{"formula": "AcNiReO6", "sg": "P312", "xc": "HSE06", "sizes of the largest moments within atomic spheres (Ni) [μB]": 1.69}
{"formula": "N1 Pa1 Sn1", "sg": "P4/nmm, tetragonal", "case": "Sn-119 Mossbauer data", "xc": "r²SCAN", "isomer shift against CaSnO3 or SnO2 (Sn) [mm/s]": 2.16, "quadrupole splitting (Sn) [mm/s]": 1.49, "field gradient Vzz (Sn) [×10²¹ V/m²]": -18.0, "field gradient's asymmetry (Sn)": 0.00}
{"formula": "Ag1 Cu1 Sb1", "sg": "F-43m, cubic", "xc": "r²SCAN", "absorption of a small sphere in water (400 to 700 nm) [μm²/μm³]": 17, "absorption of a small sphere in water (700 to 1350 nm) [μm²/μm³]": 5.2}
{"formula": "Mg2 Pd3 Sn3", "sg": "P6₃/mcm, hexagonal", "xc": "r²SCAN", "mean Bader basin volume (Mg) [Å³]": 6.0, "mean Bader basin volume (Pd) [Å³]": 24.5, "mean Bader basin volume (Sn) [Å³]": 23.9}
{"formula": "MgHfCoRh", "sg": "P4mm", "xc": "r²SCAN", "mean Bader charge (Mg) [e]": 1.57, "mean Bader charge (Hf) [e]": 1.49, "mean Bader charge (Co) [e]": -1.36, "mean Bader charge (Rh) [e]": -1.69}
{"formula": "AgGa5Se8", "sg": "C2", "xc": "r²SCAN", "shear modulus [GPa]": 22.3, "Young's modulus [GPa]": 56.6, "Poisson ratio": 0.27, "density [g/cm³]": 5.18, "hydrostatic bulk modulus [GPa]": 40.5, "universal anisotropy index": 0.76}
{"formula": "Ni1 Sb1 Te1", "sg": "Pmn2₁, orthorhombic", "xc": "HSE06", "calculated band gap [eV]": 0.00}
{"formula": "NaFeIn2F6", "sg": "Fm-3m", "xc": "r2SCAN+U shifted to the HSE06 gap", "onset of direct absorption at 10 per μm [eV]": 4.79, "direct absorption at 589 nm [per μm]": 0.00, "efficiency of an ideal solar cell 0.5 μm thick by direct absorption [%]": 3.9}
{"formula": "La3Zn4Al4", "sg": "Immm", "xc": "r²SCAN", "states at the Fermi level per eV per atom of its element (La 5d)": 1.15, "states at the Fermi level per eV per atom of its element (La 4f)": 0.077, "states at the Fermi level per eV per atom of its element (Zn 3d)": 0.016, "states at the Fermi level per eV per atom of its element (Al 3p)": 0.42}
{"formula": "Ca(AsF3)(AsF6)2", "sg": "P212121", "xc": "r²SCAN", "hole mass (along a) [m_e]": 31, "hole mass (along c) [m_e]": 50}
{"formula": "Cs1 Gd1 H8 N4", "sg": "Cc, monoclinic", "xc": "r²SCAN", "hole mass (along b) [m_e]": 4.9, "hole mass (at 9° from the normal to the ab plane) [m_e]": 6.5, "hole mass (at 9° from a) [m_e]": 8.9}
{"formula": "MgZnS2", "sg": "R3m", "xc": "r²SCAN", "mean Bader basin volume (Mg) [Å³]": 6.2, "mean Bader basin volume (Zn) [Å³]": 13.6, "mean Bader basin volume (S) [Å³]": 32.3}
{"formula": "F8 Hg2 Ni1", "sg": "C2/m, monoclinic", "xc": "r2SCAN+U+rVV10", "electron mass (along b) [m_e]": 1.4, "electron mass (at 24° from [101]) [m_e]": 1.4}
{"formula": "Ba1 Se4 Sn1 Sr2", "sg": "Imma, orthorhombic", "xc": "r2SCAN with spin–orbit coupling", "valence spin splitting [meV]": 0.00, "valence spin splitting coefficient α [eV Å]": 0.00, "conduction spin splitting [meV]": 0.00, "conduction spin splitting coefficient α [eV Å]": 0.00}
{"formula": "Cs2SrP2O6", "sg": "R-3m", "xc": "r²SCAN", "volume [Å³/atom]": 17.6}
{"formula": "SrMgZnIn2", "sg": "I4mm", "xc": "r²SCAN", "states at the Fermi level per eV per atom of its element (Sr 4d)": 0.56, "states at the Fermi level per eV per atom of its element (Zn 3d)": 0.008, "states at the Fermi level per eV per atom of its element (In 5s)": 0.067, "states at the Fermi level per eV per atom of its element (In 5p)": 0.47}